[optB88-vdW//rev-vdW-DF2] reaction Ru(PhEt)(chd)(g) + 5 CH3CH(CH3)OH(g) → Ru(s) + 5 CH3C(CH3)O(g) + 7 C2H4(g), PhEt: ethylbenzene, chd: 1,3-cyclohexadiene (remark: this method missed its lab check, putting depositions too far uphill): ΔE_rxn (electronic) = 4.86 eV, ΔG at 200 °C with each gas at 1 bar = -1.23 eV, ΔG at 300 °C with each gas at 1 bar = -2.35 eV, ΔG at 400 °C with each gas at 1 bar = -3.45 eV